First-principles data

| Crystal | Symmetry | Theory | Density of states N(E) averaged over approximately E_F ± 0.2 eV [states/eV per atom] | Mean carrier speed at the Fermi energy [10⁵ m/s] | DOS spin polarization near E_F [%] | Largest on-site spin moment [μB] |
|---|---|---|---|---|---|---|
| MnIn2 | P4/mmm | DFT (r2SCAN) | 0.523 | 6.776 | -23.01 | 3.770 |